Calculated properties

## tetragonal Mn₆Ga₆AlSi₅ in No. 99
r2SCAN meta-GGA results
volume: 12.4 Å³ per atom

## tetragonal Ni₂ZrO₄ in No. 123
r2SCAN+U results
volume: 10.7 Å³ per atom

## orthorhombic CaBiGaB₂O₇ in No. 35
r2SCAN meta-GGA results
volume: 11.0 Å³ per atom

## orthorhombic RuAl₂Si in No. 51
r2SCAN meta-GGA results
volume: 15.2 Å³ per atom